First-principles data

Formula; Symmetry; System; Theory; Remark; Energy relative to the Pmm2 ordering [meV atom⁻¹]
SnHfPb2O6; Amm2, No. 38; -; HSE03; doubtful: it includes the strain energy of another functional's geometry; -5.389
W3MoSe8; P63/mmc; -; PET-OMat-S (machine-learned potential); doubtful: it includes the strain energy of another functional's geometry; 0.140
GaInPSb; Pm, No. 6; -; HSE06; doubtful: it includes the strain energy of another functional's geometry; 9.366
GaInAsSb; I-4m2, No. 119; -; PET-OMat-S (machine-learned potential); -; 3.939
GaAlPSb; I-4m2; -; PBE0; doubtful: it includes the strain energy of another functional's geometry; -0.021
AlPb2NbO6; I4mm; Amm2 order with 100% unlike pairs; HSE06; doubtful: it includes the strain energy of another functional's geometry; -1.903
ordered GaAs0.25Sb0.75; Fmm2, No. 42; -; vdW-DF; doubtful: it includes the strain energy of another functional's geometry; -2.542
SnTiBa2O6; Fm-3m, No. 225; -; rigid-ion Morse (force field); doubtful; -6.858
ScBa2TaO6; P4/mmm; P4/mmm order with 33% unlike pairs; r²SCAN+rVV10; doubtful: it includes the strain energy of another functional's geometry; 0.202
ordered Sn0.75Ge0.25O2; Pmmm, No. 47; -; r2SCAN; doubtful: it includes the strain energy of another functional's geometry; 13.05
PZT 50/50; I4mm, No. 107; -; PBEsol; doubtful: it includes the strain energy of another functional's geometry; 6.480
ordered InP0.25As0.75; Amm2, No. 38; -; r2SCAN; doubtful: it includes the strain energy of another functional's geometry; 1.590
ZrHfCN; Cm, No. 8; -; MACE-MPA-0 (machine-learned potential); -; 22.74
ordered InP0.5Sb0.5; P-4m2, No. 115; ordered, space group P-4m2, 50% unlike pairs; PBE; -; -0.036
ordered Ta0.5Nb0.5P; Cm, No. 8; -; PBE; doubtful: it includes the strain energy of another functional's geometry; 0.096
Al4PAs2Sb; Aem2, No. 39; -; PBE0; doubtful: it includes the strain energy of another functional's geometry; 4.013
ordered PbS0.5Se0.5; R-3m, No. 166; -; PBE; -; -7.412
ordered PbS0.25Se0.75; I4/mmm, No. 139; -; GFN1-xTB (tight binding); doubtful: the cells may differ in a second way, such as a distortion that only some of them made, so their differences needn't come from the stated change; 4.310
ordered Ga0.75Al0.25As; Amm2, No. 38; -; PW91; doubtful: it includes the strain energy of another functional's geometry; -0.121
TiHfBa2O6; P4/mmm, No. 123; -; PBE0; doubtful: it includes the strain energy of another functional's geometry; 8.655